CoAl [Pm-3m, #221], C interstitial (C_i), under 1 bar each of CH4 and H2, if no compound forms; r²SCAN+rVV10 on rescaled r²SCAN geometries (remark: not checked against measurements; run without spin, though r2SCAN would give the crystal moments); log₁₀ ceq (dissolved C atoms per host atom, T = 100 °C) -57.5; log₁₀ ceq (dissolved C atoms per host atom, T = 400 °C) -29.5; log₁₀ ceq (dissolved C atoms per host atom, T = 800 °C) -16.3
Ni [Fm-3m, #225], C interstitial (C_i), ferromagnetic, under 1 bar each of CH4 and H2, if no compound forms; PBEsol on rescaled RPBE geometries (remark: the same calculation in RPBE missed its lab check on heats of solution); log₁₀ ceq (dissolved C atoms per host atom, T = 100 °C) -15.1; log₁₀ ceq (dissolved C atoms per host atom, T = 400 °C) -6.1
NiAl [Pm-3m, #221], C interstitial (C_i), under 1 bar each of CH4 and H2, if no compound forms; DFT (r2SCAN) (remark: not checked against measurements); log₁₀ ceq (dissolved C atoms per host atom, T = 100 °C) -49.5; log₁₀ ceq (dissolved C atoms per host atom, T = 400 °C) -24.9; log₁₀ ceq (dissolved C atoms per host atom, T = 800 °C) -13.3
V [Im-3m, #229], vacancy-trapped carbon, vacancies in equilibrium, under 1 bar each of CH4 and H2, if no compound forms; RPBE on rescaled r²SCAN geometries (remark: not checked against measurements; run without spin, though r2SCAN would give the crystal moments); log₁₀ ceq (dissolved C atoms per host atom, T = 100 °C) -21.8; log₁₀ ceq (dissolved C atoms per host atom, T = 400 °C) -9.2; log₁₀ ceq (dissolved C atoms per host atom, T = 800 °C) -3.1
CoSi [P213, #198], C interstitial (C_i), under 1 bar each of CH4 and H2, if no compound forms; DFT (r2SCAN) (remark: not checked against measurements); log₁₀ ceq (dissolved C atoms per host atom, T = 100 °C) -67.3; log₁₀ ceq (dissolved C atoms per host atom, T = 400 °C) -35.0; log₁₀ ceq (dissolved C atoms per host atom, T = 800 °C) -19.7